Simulation summary

HSE06 run on ordered Ba2ZnAs0.5P1.5 [Cm] finished: average nearest-neighbor distance around As (CN = 2) = 2.612 angstrom, average nearest-neighbor distance around P (CN = 2) = 2.509 angstrom
r²SCAN run on ordered SrSiAs0.5P1.5 [C2] finished: average nearest-neighbor distance around As (CN = 2) = 2.353 angstrom, average nearest-neighbor distance around P (CN = 2) = 2.248 angstrom
r²SCAN run on Ba2CdBiAs [Cmc21] finished: average nearest-neighbor distance around As (CN = 2) = 2.806 angstrom
HSE06 run on ordered MgAs0.5P3.5 [P1] finished: average nearest-neighbor distance around As (CN = 2) = 2.294 angstrom